Simulation summary

Task: estimate the PBEsol result for Er2BiTe (space group No. 166) (at a pressure of 1.5 GPa).
Answer: average v_F 0.355 10⁵ m/s, spin polarization near E_F -96.89 % and largest single-site spin moment (m_max) 2.482 μ_B

Task: estimate the HSE06 result for Ti (space group No. 191).
Answer: average v_F 2.190 10⁵ m/s

Q: What does revTPSS give for W2RuNi (space group No. 25) (under uniaxial strain of -1% in the [001] direction)?
A: The average v_F is 3.560 10⁵ m/s.

Task: estimate the rVV10 result for L12 Pt3Ag (under uniaxial strain of -1.6% in the [001] direction).
Answer: average v_F 3.951 10⁵ m/s, E_strained − E_unstrained 1.278 meV atom⁻¹ and axial stress under uniaxial loading (tensile positive) -1.445 GPa

Task: estimate the MN12-SX result for SrZrPd2 (space group P4/mmm) (-1.5% biaxial strain in the (001) plane, other dimensions held) (remark: doubtful).
Answer: average v_F 5.114 10⁵ m/s

Task: estimate the PBEsol result for L12 CrPt3 (space group Pm-3m) (-1.5% biaxial strain in the (001) plane) (remark: doubtful).
Answer: average v_F 3.007 10⁵ m/s

Q: What does HSE06 give for NiAs-type ScTe (space group No. 194) ((11-20) plane strained biaxially by -1%) (remark: doubtful)?
A: The average v_F is 4.668 10⁵ m/s.

Task: estimate the HSE06 result for Zr2AgAl (space group No. 123) (under uniaxial strain of +1% in the [110] direction).
Answer: average v_F 4.229 10⁵ m/s, E_strained − E_unstrained 0.394 meV atom⁻¹ and axial stress under uniaxial loading (tensile positive) 0.922 GPa